Q: What does r²SCAN+U give for Cr3FeMn2O8 in R-3m?
A: The volume per atom is 10.8 Å^3/atom.

Task: estimate the r²SCAN result for Sc3CoGa5 in Amm2.
Answer: volume per atom 16.9 Å^3/atom

Task: estimate the r²SCAN+U with independent particles and r²SCAN+U's gap, where absorption reaches 1 per μm result for V10Mg9O24 in P-1 (remark: 0.78 eV above the gap).
Answer: photon energy at which the absorption coefficient reaches 1 μm⁻¹ 1.50 eV

Task: estimate the r²SCAN result for the (0 0 1) surface plane of Pb3Sr7N2 in Pmna.
Answer: E_vac − E_F 2.15 eV